We ran PBE+U on perovskite RbMnF₃ (Pm3̄m, #221) (+2% biaxial strain in the (001) plane) and found that its average volume per atom is 17 Å^3/atom.

We ran DFT (r2SCAN) on CoNiAl2 (P21) (at 3 GPa) and found that its average volume per atom is 12 Å^3/atom.

When trigonal CdHgSTe (P3m1, #156) is calculated with PBE+D3(BJ), the average volume per atom is 30 Å^3/atom.

We ran PBE+D3(BJ) on orthorhombic AlB₃N₂P₂ (Pmm2, #25) and found that its average volume per atom is 13 Å^3/atom.

We ran GFN1-xTB (tight binding) on trigonal SnGe (P3m1, #156) (-2% biaxial strain in the (0001) plane) and found that its average volume per atom is 28 Å^3/atom.

We ran DFT (PBEsol) on rhombohedral ZrTaC₂ (R3̄m, #166) (+1.2% uniaxial strain along [0001]) and found that its average volume per atom is 12 Å^3/atom.

When rhombohedral LiNbS₃ (R3̄c, #167) is calculated with DFT (PBE), the average volume per atom is 20 Å^3/atom.

We ran DFT (PBEsol) on hexagonal TiWGe (P6̄2m, #189) (-0.5% biaxial strain in the (11-20) plane) and found that its average volume per atom is 15 Å^3/atom.

We ran GFN1-xTB (tight binding) on monoclinic GeC₃Si₆ (Cm, #8) (+2% biaxial strain in the (001) plane) and found that its average volume per atom is 16 Å^3/atom.

When monoclinic Li₄InVO₆ (Cm, #8) (+1% biaxial strain in the (001) plane) is calculated with PET-OMat-S (machine-learned potential), the average volume per atom is 12 Å^3/atom.

When monoclinic Pt₂Pd₂GeSi₃ (Pm, #6) (-1.2% uniaxial strain along [100]) is calculated with CHGNet 0.3.0 (machine-learned potential), the average volume per atom is 16 Å^3/atom.

When orthorhombic TiNbO₄ (Cmmm, #65) is calculated with DFT-LDA, the average volume per atom is 11 Å^3/atom.

We ran DFT-LDA on CdI2-type HfSe₂ (at 2 GPa) and found that its average volume per atom is 22 Å^3/atom.

When monoclinic Ga₂InBAs₄ (Pm, #6) (+1.2% biaxial strain in the (001) plane) is calculated with DFT (PBEsol), the average volume per atom is 22 Å^3/atom.

We ran PBE+U on orthorhombic GdCrBi₃ (Pbcm, #57) and found that its average volume per atom is 27 Å^3/atom.

When GeSi9 (R3m) is calculated with GFN1-xTB (tight binding), the average volume per atom is 22 Å^3/atom.